## TiSi2O6 (C222), C222 ordering, 33% unlike pairs
PBE results
energy per atom referenced to the C222-ordered phase with 67% unlike pairs: 14.19 meV atom⁻¹

## Pt2Ge3 (P-3m1), on the lattice of Ni2Ge3
PBEsol results
DOS near EF (about ±0.2 eV): 0.442 states/eV per atom

## Mg2ZnO3 (Immm)
PBEsol results
minimum optical phonon frequency ω_min at the Γ point (imaginary modes negative): 158.2 cm-1
relative permittivity εr (electronic contribution, averaged over directions): 3.790
static refractive index n(0) averaged over directions: 1.947

## TiWN (Cm), biaxially strained by -0.75% in the (001) plane
r2SCAN results
DOS near EF (about ±0.2 eV): 0.333 states/eV per atom
strain-induced change in total energy: 2.051 meV atom⁻¹
average of the two in-plane principal stresses (tension taken as positive): -3.675 GPa

## TiPBr (P-6m2), biaxially strained by -0.75% in the (0001) plane
PBE0 results
remark: doubtful: the step to a band edge, which was taken from another method's bands, may not hold here
theoretical minimum vertical band gap: 1.583 eV

## CoNiSnSi (P4mm)
PBEsol+SOC results
theoretical energy band gap: 0.00 eV

## Pb3S2Se (I4/mmm)
PBEsol results
G_VRH: 31.64 GPa
VRH-averaged elastic modulus E: 80.22 GPa
elastic stiffness coefficient c11: 98.39 GPa
elastic stiffness coefficient c12: 60.27 GPa
elastic stiffness coefficient c13: 14.14 GPa
elastic stiffness coefficient c33: 144.4 GPa

## BaCaTi2O6 (Fm-3m)
PBEsol results
bulk modulus K: 184 GPa

## ZrIr6Ge3Si3 (P-6m2)
PBEsol results
mass density: 13.01 g/cm3
mean nearest-neighbour distance: 2.489 Å
lattice constant a: 5.412 Å
cell length c: 7.784 Å
mean Ir-site bond distance (CN = 10): 2.638 Å

## gallium(III) antimonide (GaSb) (P4/nmm)
rev-vdW-DF2 results
atomic volume: 23.7 Å^3/atom

## Sr2ZrPbO6 (I4/m)
PBEsol results
lattice constant a: 5.793 Å
cell length c: 8.418 Å
mass density: 6.697 g/cm3
mean nearest-neighbour distance: 2.184 Å

## Mg2CdZn3O6 (Cm), -0.75% [001] uniaxial strain
PBEsol results
atomic volume: 12.4 Å^3/atom

## NdBC (I4mm), on the lattice of LaBC
PBEsol results
theoretical energy band gap: 0.00 eV

## AuO2 (Fd-3m)
r2SCAN+D3(BJ) results
remark: doubtful
DOS near EF (about ±0.4 eV): 0.855 states/eV per atom

## Cu2Co2N (P4/mmm)
PET-OMat-S (machine-learned potential) results
elastic stiffness coefficient c44: 64.40 GPa
Hill-averaged Poisson ratio: 0.333
polycrystalline longitudinal elastic wave velocity vl: 5.698 km/s
polycrystalline shear wave velocity: 2.849 km/s
elastic Debye temperature θD: 429.2 K

## CdZnSnO4 (Pmma)
MACE-MPA-0 (machine-learned potential) results
formation energy per atom: -1.56 eV per atom